Calculated properties

Formula & Space group & Theory & Remark & ω$_{max}$(Γ) [cm^-1] \\
\hline
PdTa2O6 & P-421m & SevenNet-0 (machine-learned potential) & without LO-TO splitting & 862 \\